{"compound": "GeBi₂Sb₂Te₇", "space_group": "P-3m1", "system": "uniaxial [11-20] strain of +3%", "method": "rev-vdW-DF2", "remark": "doubtful: the gap is so narrow that the bands may be crossed or inverted", "calculated lowest direct bandgap [eV]": 0.124}
{"compound": "GaIn₂Sc₂N₅", "space_group": "Cm", "method": "HSEsol", "calculated band gap Eg [eV]": 2.8}
{"compound": "CuNiTi₂", "space_group": "P2₁/m", "system": "uniaxial [001] strain of -0.75%", "method": "DFT-LDA", "V/N [Å3/atom]": 13}
{"compound": "beta-germanium nitride", "system": "uniaxial [0001] strain of -1.5%", "method": "DFT (PBE)", "electron effective mass [m_e]": 0.22}